formula  space group  system  functional  remark  result
an extra Ru atom in amorphous Ge2As3Se5  -  mean over cells' lowest sites  r2SCAN+rVV10 on r2SCAN geometries  not checked against measurements; a learned potential made the glass; the guest binds to a flaw of the glass in some cells; inside a band  (2+/+) charge transition level above the VBM -0.12 eV
diamond-cubic Ge  Fd-3m  In on Ge's site next to a vacancy of Ge, net spin 1 μB at charge -2 and 0 μB at charge -3  DD-r2SCAN  it has rearranged away from the named sites; depends on the cell's size  (2−/3−) charge transition level above the VBM 0.57 eV; (2−/3−) charge transition level below the CBM 0.14 eV
Mg3CdTe4  P-43m  interstitial Cl, an ordered alloy  HSE  a lower state may be missing; spin-orbit coupling matters here, and is left out; the host's gap may be too narrow; the guest may have taken a host atom's site; this method missed its lab check  (+/−) charge transition level above the VBM 0.93 eV; (+/−) charge transition level below the CBM 1.83 eV
Ga3AlP4  P-43m  Ir on Ga's site, an ordered alloy  G0W0 from r2SCAN + r2SCAN relaxation energies  spin-orbit coupling matters here, and is left out; less sure for a partly filled d or f shell; a lower state may be missing; a doubtful quasiparticle; not converged with the cell's size; not checked against measurements  (+/0) charge transition level above the VBM 0.87 eV
aluminum nitride  -  complex of a Si substitutional on Al and an Al vacancy, M_tot = 3 μ_B at q = +1, M_tot = 2 μ_B at q = 0  r²SCAN  the spin is unsure; this method missed its lab check  (+/0) charge transition level above the VBM 0.77 eV; (+/0) charge transition level below the CBM 4.14 eV
ordered GeSe₀.₂₅S₀.₇₅  P-1  Pt substitutional on Ge, ordered alloy, host site 2i (neighbors: 2 × S, 1 × Se, ⟨d⟩ = 2.48 Å)  HSE  spin-orbit coupling matters here, and is left out; less sure for a partly filled d or f shell  (0/2−) charge transition level above the VBM 0.85 eV; (0/2−) charge transition level below the CBM 0.79 eV
monoclinic hafnium oxide  P2₁/c  complex of a Si substitutional on Hf and a W substitutional on Hf, M_tot = 0 μ_B at q = +2, M_tot = 1 μ_B at q = +1  HISS  this method missed its lab check  (2+/+) charge transition level above the VBM 3.52 eV; (2+/+) charge transition level below the CBM 3.05 eV
an extra Al atom in amorphous GeS2  -  mean over cells' lowest sites  r²SCAN  not checked against measurements; a learned potential made the glass; the guest binds to a flaw of the glass in some cells; charge or spin leaves the guest in some cells; a charge between them is left out, as it didn't stay on the guest; inside a band  (3+/+) charge transition level above the VBM -0.60 eV
CF on S's site in free-standing monolayer 2H-WS2  -  -  rev-vdW-DF2  such values missed their lab check  (0/−) charge transition level above the VBM 0.55 eV; (0/−) charge transition level below the CBM 1.32 eV; charge-state transition energy E(0/-1) on the absolute vacuum scale -5.38 eV
ordered Mg₀.₁₂₅Zn₀.₈₇₅Se  F-43m  C substitutional on Mg, ordered alloy  r2SCAN with HSE06 band edges  the host's gap may be too narrow  (2+/+) charge transition level above the VBM 0.86 eV; (2+/+) charge transition level below the CBM 1.64 eV; (+/0) charge transition level above the VBM 1.37 eV; (+/0) charge transition level below the CBM 1.13 eV
4H-silicon carbide  -  complex of a Be substitutional on Si and a Be substitutional on Si, most stable geometry for each charge state  HSE  the pair may not be bound; not checked against measurements  (−/2−) charge transition level above the VBM 0.88 eV; pressure coefficient of ε(-1/-2) − EV -2 meV/GPa; linear pressure coefficient of E_CBM − ε(-1/-2) 5 meV/GPa
β-gallium oxide  C2/m  Mo substitutional on Ga, Ga site surrounded by 4 O atoms averaging 1.84 Å away, m_tot(q = +3) = 0 μB, m_tot(q = +2) = 1 μB, q = +2 not in its ground-state configuration  r²SCAN  this method missed its lab check  (3+/2+) charge transition level above the VBM 1.02 eV; (3+/2+) charge transition level below the CBM 2.00 eV